Simulation summary

## NO adsorbed on Ir(111) precovered with hexafluoroacetylacetonate at 1.9 per nm², 1.61 nm² cell, hfac: hexafluoroacetylacetonate
optB88-vdW//rev-vdW-DF2 results
remark: the same calculation in rev-vdW-DF2 missed its lab check on clean surfaces
adsorption energy (negative values indicate binding): -2.04 eV

## CH₃CH₂I adsorbed on the (0001) face of ruthenium with an existing adlayer of 2.5 acac/nm², 1.59 nm² cell, acac: acetylacetonate
RPBE//rev-vdW-DF2 results
remark: the same calculation in rev-vdW-DF2 missed its lab check on clean surfaces
adsorption energy (negative values indicate binding): 0.74 eV